Simulation summary

Calculations on Ni3Pb (P63/mmc) with MACE-MPA-0 (machine-learned potential) yield a formation enthalpy of 0.14 eV per atom.

With DFT-PBEsol, we obtain for Y3LuZn2In2 (I4mm) a computed energy gap of 0.00 eV.

Calculations on Co4Ni2Al3In3 (I4/mmm) with PET-OMat-S (machine-learned potential) yield a formation enthalpy of -0.19 eV per atom.

Calculations on M'-lutetium orthotantalate (P2/c) with optB88-vdW yield a computed minimum direct band gap of 4.267 eV.

Calculations on Sn2GeSi9 (P3m1) (uniaxial strain ∥ [0001]: -1.2%) with DFT-r2SCAN (remark: without LO-TO splitting) yield a highest-frequency Γ mode without LO–TO splitting of 488 cm-1.

Calculations on Ti2W (I4/mmm) with DFT-HSE06 (remark: without LO-TO splitting) yield a highest-frequency Γ mode without LO–TO splitting of 281 cm-1.

With DFT-r2SCAN, we obtain for D022 WNi3 an e-ph resistivity at room temperature (I ∥ ab) of 16.50 micro-ohm cm, a phonon-induced electrical resistivity in the c direction at room temperature of 55.09 micro-ohm cm, an electron-phonon coupling parameter of 0.399 and a mean free path l_e of conduction electrons at room temperature of 5.587 nm.

Calculations on Be2Hg2ZnS5 (I-4m2) (uniaxial strain ∥ [110]: -1.2%) with DFT-r2SCAN (remark: without LO-TO splitting) yield a highest-frequency Γ mode without LO–TO splitting of 573 cm-1.